Computed values

[PBE] ordered Sn0.0625Ge0.0625Si0.875 (Cm, no. 8) (remark: doubtful: the gap is so narrow that the bands may be inverted): hole conductivity effective mass (directional harmonic mean) = 0.228 mₑ
[r2SCAN+rVV10] CrSiTe3 (R-3, no. 148) (remark: doubtful: the result may have an error that comes from the set-up or the analysis): hole conductivity effective mass (directional harmonic mean) = 0.736 mₑ
[rev-vdW-DF2] Sb3GaSeS3Te2 (Cm, no. 8) (remark: doubtful: the gap is so narrow that the bands may be inverted): hole conductivity effective mass (directional harmonic mean) = 0.427 mₑ
[PBEsol] Cd3Zn3Se3TeS2 (Cm, no. 8): hole conductivity effective mass (directional harmonic mean) = 0.232 mₑ, mixing energy relative to CdZnSeTe and CdZnSeS in the R3m structure = -2.325 meV atom⁻¹
[PBEsol] Ga3AlP3Sb (Pmm2): hole conductivity effective mass (directional harmonic mean) = 0.187 mₑ
[rev-vdW-DF2] Sb2Ge3O9 (P6_3/m, no. 176), sheet, 2-layer: hole conductivity effective mass (directional harmonic mean) = 1.819 mₑ
[rSCAN] Ca2TiSnO6 (P4/mmm, no. 123) (remark: doubtful): hole conductivity effective mass (directional harmonic mean) = 1.159 mₑ
[PBE] HfSSe (Cm, no. 8), sheet, 1L: hole conductivity effective mass (directional harmonic mean) = 0.196 mₑ
[PBEsol] Pb4SnTeS4 (Cm, no. 8) (remark: doubtful: the gap is so narrow that the bands may be inverted): hole conductivity effective mass (directional harmonic mean) = 0.099 mₑ
[PBE+D3] LiInS2 (R3m, no. 160): hole conductivity effective mass (directional harmonic mean) = 0.799 mₑ
[LDA] Cs2Rb3KBr6 (Cmmm, no. 65) (remark: doubtful): hole conductivity effective mass (directional harmonic mean) = 1.020 mₑ
[PBE] ordered Ga0.6Al0.4P0.6As0.4 (Imm2, no. 44): hole conductivity effective mass (directional harmonic mean) = 0.224 mₑ
[PBE] Y3BiO4Se2 (Amm2): hole conductivity effective mass (directional harmonic mean) = 0.668 mₑ
[GLLB-SC] HfPtS4 (P2/m, no. 10): hole conductivity effective mass (directional harmonic mean) = 0.570 mₑ
[PBEsol] ordered LiTa0.5Nb0.5O3 (C2, no. 5) (remark: doubtful): hole conductivity effective mass (directional harmonic mean) = 1.488 mₑ
[GLLB-SC] HgZn7S8 (Pm): hole conductivity effective mass (directional harmonic mean) = 0.560 mₑ